DD-RSH-CAM gives P on O's site in HfZrO4 [P-1] (an ordered alloy, on the 2i site with 1 Hf + 2 Zr + 1 O neighbours at a mean 2.20 Å) a distance from the P atom to its nearest neighbour, O (charge +5) of 1.56 Å, a displacement of the P atom from the lattice site (charge +5) of 1.32 Å, a distance from the P atom to its nearest neighbour, O (charge +3) of 1.62 Å, a displacement of the P atom from the lattice site (charge +3) of 1.41 Å, a distance from the P atom to its nearest neighbour, O (charge +1) of 1.73 Å and a displacement of the P atom from the lattice site (charge +1) of 1.41 Å.